According to r2SCAN, the point defect Ge_Pt in fluorite-type PtAl2 (No. 225) (1/16 substitution) has a density of states within about 0.4 eV of the Fermi energy of 0.350 states/eV per atom. At the HSE06 level, HgZnO2 (R-3m) shows a calculated Eg^dir of 2.315 eV. At the HISS level, a (11-20)-oriented rhombohedral Hg3ZnSe2Te2 surface (No. 160) (8.8 Å thick) (remark: doubtful: it includes the strain energy of another functional's geometry) shows a surface energy of 0.12 J/m². At the r2SCAN+SOC level, W substituting for Nb (site 2 of 2) in Ta2Nb3VN6 (P-6m2) (1 in 12) shows a substitution energy E_sub of 2.18 eV. According to MACE-MPA-0 (machine-learned potential), monoclinic CsLi3Ta2Nb2S12 (No. 12) has a formation energy of -0.86 eV atom⁻¹. According to HSE06, the point defect Ca_Cd in rhombohedral CdCN2 (No. 166) (1/13 substitution) has a calculated widest gap in the density of states around EF of 3.710 eV and a calculated highest occupied to lowest unoccupied eigenvalue gap of 3.710 eV. According to r2SCAN, the (100) surface plane of monoclinic TaMo intermetallic (No. 12) (4.0 Å thick) has a work function φ of 4.17 eV. At the PBEsol level, a (11-20)-oriented rhombohedral SrCaNF surface (No. 160) (5.4 Å thick) shows a VBM depth below vacuum of 2.58 eV. At the BEEF-vdW level, a (110) film of ScNi (about 9 Å thick, with Pt for the outermost Ni) shows a density of states within about 0.2 eV of the Fermi energy of 0.681 states/eV per atom. At the HSE06 level, orthorhombic Ca2PtAu intermetallic (No. 38) shows a calculated E_gap of 0.00 eV. According to HSE06, the (110) surface of Ti4Ru5Sn (P4/mmm) (4.3 Å film) (remark: doubtful: it includes the strain energy of another functional's geometry) has a surface energy of 2.45 J/m². At the HSE06 level, the (100) surface plane of monoclinic titanium niobium carbide (Ti2NbC) (No. 12) (9.9 Å thick) shows a density of states within about 0.2 eV of the Fermi energy of 0.741 states/eV per atom. According to HSE06, the (110) surface plane of tetragonal sodium tantalum nitride (NaTaN2) (No. 122) (15.0 Å thick) has a surface energy of 1.95 J/m². At the WC level, the (100) surface plane of orthorhombic barium calcium cadmium antimonide (BaCaCdSb2) (No. 36) (7.1 Å thick) shows a VBM depth below vacuum of 3.39 eV. At the GAM level, monoclinic Ba8AuIn2 intermetallic (No. 12) shows a density of states within about 0.4 eV of the Fermi energy of 1.162 states/eV per atom. At the r2SCAN level, the neutral point defect Zn_Fe in tetragonal Y4FeZn3 intermetallic (No. 123) (32-atom supercell) shows a density of states within about 0.4 eV of the Fermi energy of 0.787 states/eV per atom, a spin polarisation of the electronic states near the Fermi level of -13.54 % and a maximum spin magnetic moment on a single atom of 2.732 μ_B.